DFT results

| crystal | symmetry | case | theory | result |
|---|---|---|---|---|
| BaO2 | Cmce | neutral Ba vacancy (site 1 of 2), 24-atom cell | TASK | net spin moment of the cell 2 μB; largest spin moment on one atom 0.340 μB |
| Rb2CdFCl3 | Immm | Na substituting for Rb, 1 in 10 | HSE06 hybrid DFT | calculated widest gap near the Fermi level 4.921 eV; calculated gap between filled and empty levels 4.921 eV |